DFT results

When the LaSeCl(001) surface (Pnma) (top layer Se, then La) is calculated with r2SCAN+rVV10, the tensile surface stress τ averaged over in-plane directions is -0.3 N/m.